DFT results

When CsCl-type CoSi [Pm-3m] is calculated with PBEsol, the density of states within about 0.4 eV of the Fermi level is 0.691 states/eV per atom, the spin polarisation near the Fermi level is -36.27 % and the largest spin moment on one atom is 0.509 μB.
When B$_7$N$_6$As [No. 160] is calculated with HSE06, the density of states within about 0.4 eV of the Fermi level is 0.049 states/eV per atom.